First-principles data

When one Ti atom on free-standing monolayer 1T-ZrS2 with two S vacancies, one in each face and as close as they can be is calculated with r²SCAN+rVV10 (remark: not checked against measurements; the empty opening is metastable; assumes that the spin changes freely), the through-sheet diffusion barrier from where the atom lands is 1.43 eV.
When Br diffusing interstitially in titanium nitride Ti2N [P4_2/mnm] (at the highest saddle for diffusion along [001], Br next to 6 Ti and 6 N) is calculated with r2SCAN (remark: rough, from a coarse k-mesh), the relaxation volume is 15.6 Å^3.
We ran transition-state theory on HSE06-D3(BJ)//r²SCAN+rVV10 on the reaction SiH2Cl* → SiHCl* + H* (decomposition of an adsorbed fragment; the group's H moves to a surface Si atom that is three or more bonds from its site, and its Si atom bonds to a surface Si atom that is two bonds from its site) at the two atoms of one dimer (Si-SiH2Cl and Si-Cl) on otherwise bare Si(001)-(2×1) strained −1.5% in plane (2.29 nm² cell) (remark: r2SCAN+rVV10 missed its lab check on barriers; a bare dimer is flat rather than buckled in some state; a spin crossing wasn't calculated; the reference surface relaxed to a lower form) and found that its log10 k (k in s⁻¹) at 400 °C is 5.2, its log10 k (k in s⁻¹) at 600 °C is 6.9, its log10 k (k in s⁻¹) at 800 °C is 8.0 and its log10 k (k in s⁻¹) at 1000 °C is 8.8.
We ran r2SCAN on a vanadium-on-Nb substitution in trigonal NbLiO3 and found that its nearest-neighbor V-O distance (charge state -3) is 1.98 angstrom and its off-center displacement of V (charge state -3) is 0.15 angstrom.
When the reaction C6H6* → cyclo[CCHCHCHCHCH]* + H* on Ru/Si-terminated CsCl-type RuSi(110) precovered with 14.4 Si per nm² (0.97 nm² cell) is calculated with optB88-vdW//rev-vdW-DF2 (remark: not checked against measurements; the surface itself rearranges), the reaction energy with each species adsorbed separately is -0.10 eV.
We ran HISS on near-interfacial O_i defect in an a-HfO2/a-In2O3 stack (0.3 Å into the amorphous HfO2 from interface 2, bonded to 1 Hf + 2 O at charge +2, bonded to 3 Hf at charge -2) (remark: one site in one model; includes a wider rearrangement of the stack; its depth differs with its charge; the same calculation in HSE06 missed its lab check) and found that its 0/-2 CTL referenced to the VBM of amorphous In2O3 is 2.23 eV.
When N_O near the Al2O3/Al0.25Ga0.75N(0001) interface (1.1 Å into the amorphous Al2O3 from interface 2, the N face, (000-1), of Al0.25Ga0.75N against Al2O3, at a site bonded to 3 Al) is calculated with HISS (remark: one site in one model; shallow levels aren't counted), the thermodynamically stable charge state for E_F at the Al0.25Ga0.75N valence band maximum is 1 e and the q (E_F at Al0.25Ga0.75N CBM) is -1 e.
We ran PBEsol on F diffusion along the coincidence interface of Rh(111) with N-terminated wurtzite AlN(000-1) (matched at 4:3 surface cells, rotated by 30°, AlN strained by -0.1% and -0.1%) (remark: the same calculation in r2SCAN missed its lab check; an idealized interface) and found that its F_Rh–V_Rh pair migration barrier along [-101] is 1.75 eV and its F_Rh–V_Rh pair migration barrier along [1-21] is 1.75 eV.
When monoclinic (P21/c) ZrO2 with Ga on 6.25% of the cation sites and compensating vacancies on 1.56% of the O sites (clamped to the polar phase's (001) plane at -1% biaxial strain, in its own lowest orientation, one quasi-random Zr30Ga2O63 cell) is calculated with HSE06 on r²SCAN+rVV10 geometries (remark: not checked against measurements), the top of the occupied states relative to that of the polar orthorhombic Pca2_1 film, anion-aligned is -0.10 eV and the conduction-band offset relative to the polar Pca21 film (anion-aligned) is -0.07 eV.
When NbAl3 intermetallic [I4/mmm] (D022 structure, under a constant hydrostatic pressure of 8 GPa, in tension along [001], other stresses relaxed, stress and strain counted from the hydrostatic state) is calculated with r2SCAN, the volume change at 15% tensile strain is 11.7 % and the volume change at 17.5% tensile strain is 13.7 %.
When a substrate-free Hf0.5Zr0.5O2 film with a thickness of 6 cation layers, cut parallel to the (001) plane of the polar Pca21 crystal (polar axis c, Hf and Zr in alternate planes, 1×2 cell, with 2 × (OH⁻ added on the positive face and H⁺ added on the negative face), doped with 2 Dy for Hf and 1 O vacancy per 53 Å² cell, dopants in the outermost cation layer at the polarization's positive face) is calculated with r²SCAN on r²SCAN+rVV10 geometries (remark: not checked against measurements; includes a lasting rearrangement of the host), the dopant solution energy per Dy atom, bixbyite Dy2O3 consumed and monoclinic HfO2 released is -0.262 eV per Dy.
When cleavage along the (11-20) plane of tantalum nitride TaN [P-62m] (ε-phase structure, cut between atomic planes 1.58 Å apart, with N outermost on one side and Ta on the other) is calculated with r2SCAN (remark: not checked against measurements; may depend on the slab's thickness; r2SCAN probably overstates the clean faces' magnetism; the clean faces are a reconstruction, which may need heat to form), the relaxed work of separation W_sep in the 1×1 surface cell (both surfaces combined) is 4.95 J/m^2.
We ran B3LYP-D4/C-PCM on the second reaction intermediate of aqueous-phase cleavage of SiH2(SiH3)-SiH3, a silicon cluster model, at the Si-Si bond by the OH⁻ anion (2 further explicit waters, etchant at 1 mol/L, associative path; at this point: with the bond broken and a new group on the center) and found that its Si–Si distance to the leaving group is 4.072 angstrom, its internuclear separation R(Si–O) of the new bond is 1.665 angstrom and its ∠(new ligand–central atom–leaving group) is 49 °.
When an O atom (bonded to 3 Ga; 3.21 Å from the defect) at an O vacancy with one H 4.0 Å away (charge +1; as H on metal; the missing O was bonded to 3 Ga; the metals nearest to the vacant site are Ga at 1.7 Å, Ga at 2.1 Å, Ga at 2.4 Å, Ga at 3.0 Å and Ga at 3.4 Å) in non-crystalline Ga-Zn oxide of metal composition Ga:Zn = 5:1 is calculated with r2SCAN (remark: not checked against measurements; a learned potential made the glass; includes a lasting rearrangement of the glass; without the cell's charged background, about 0.2 eV higher per unit of positive charge; with the core hole its sign may differ), the O 1s XPS binding energy shift (initial-state approximation) referenced to the mean of all O sites in the defect-free film is -0.17 eV and the initial-state ΔBE(O 1s) vs. the same atom without the defect is 0.34 eV.
When an O interstitial defect (O_i) in zincblende InP (neutral) is calculated with PBEsol (partly with r²SCAN force constants) + T-matrix (remark: not checked against measurements; rough, as an atom is too loosely held to be harmonic), the lowest phonon scattering resonance frequency (sharp or broad) from phase-shift analysis is 0.88 THz.
When the band of the antisymmetric W-F stretch of F bonded to Mo and W (2 modes per cell) at the reacting site after the step WF5* → WF4* + F* (earlier: WF6 dissociates at its bond to F) on bare Mo(110) (1.1 nm² cell) is calculated with r²SCAN+rVV10 (remark: such values missed their lab check in r2SCAN+rVV10; other bonds also changed, which the equation doesn't show; the product may have lower forms), the lowest harmonic normal-mode frequency within the band is 490 cm⁻¹ and the max. harmonic freq. in the band is 521 cm⁻¹.